First-principles data

1. Si(100)-(2×1), with one OH and one H on each dimer, and every OH on the same side of the row, surface Si atom (bonded to O and 2 Si, and to C of the adsorbate; 1.4 Å below the adsorbate-free surface's top heavy atom) beside reacted CO (inserted into a surface Si-Si bond), coverage 0.85 per nm²: PBEsol ΔSCF on r2SCAN+rVV10 geometries (remark: other products may be lower) EB(Si 2p3/2) (adsorbate-free surface E_vac = 0, calibrated to one experimental line) 104.52 eV, Si 2p3/2 binding energy shift relative to the substrate peak 0.81 eV
2. reaction HCl + [In(OH)₃(NH₂)]⁻ = NH₃ + [InCl(OH)₃]⁻ (aqueous, as written), 1 mol dm⁻³ in pure water, undissociated forms, no explicit solvent: DLPNO-CCSD(T)/CBS//B3LYP-D4 plus ωB97M-V/SMD solvation (remark: checked against only a few measurements) ΔG of reaction (25 °C) -142.6 kJ mol⁻¹